When wurtzite AlN with Zn on 16.7% of the cation sites and Si on 16.7% of the cation sites ((0001) film at +3% biaxial strain, one quasi-random Al32Zn8Si8N48 cell) is calculated with r2SCAN meta-GGA (remark: not checked against measurements), the κ_⊥ (static, perpendicular to c, fixed strain) is 9.46 and the ε_∥(0) for E ∥ c at fixed strain is 10.23.
When wz-AlN with a cation-site Lu concentration of 16.7% (stress-free, one quasi-random Al40Lu8N48 cell) is calculated with DFT-LDA, the κ_⊥ (static, perpendicular to c, fixed strain) is 8.92 and the ε_∥(0) for E ∥ c at fixed strain is 11.11.
When wz-AlN with a cation-site Sc concentration of 25% ((0001) film at +2% biaxial strain, one quasi-random Al36Sc12N48 cell) is calculated with r2SCAN meta-GGA (remark: not checked against measurements), the κ_⊥ (static, perpendicular to c, fixed strain) is 9.40 and the ε_∥(0) for E ∥ c at fixed strain is 13.36.
We ran r2SCAN meta-GGA on wz-AlN with a cation-site Lu concentration of 16.7% ((0001) film at +2% biaxial strain, one quasi-random Al40Lu8N48 cell) (remark: not checked against measurements) and found that its κ_⊥ (static, perpendicular to c, fixed strain) is 8.97 and its ε_∥(0) for E ∥ c at fixed strain is 11.51.